## YB4(101) surface (P4/mbm), 6.9 Å film
LDA results
remark: doubtful: it includes the strain energy of another functional's geometry
specific surface energy: 2.61 J/m^2